Calculated properties

| formula | system | method | remark | ¹¹⁵In nuclear quadrupole coupling constant (C_Q) [MHz] | η (EFG) |
|---|---|---|---|---|---|
| amorphous InGaZnO4 of low density (5.24 g/cm³) | In atom (bonded to 4 O; to 5 O without the defect; 2.44 Å from the defect) at an O vacancy holding two H (charge 0; as two H on metals; the missing O was bonded to 2 In and 1 Ga; nearest metals Ga at 1.8 Å, In at 2.3 Å, In at 2.4 Å, Ga at 3.2 Å and Ga at 3.4 Å) | r2SCAN | such values missed their lab check, which had only other elements; a learned potential made the glass | 324 | 0.09 |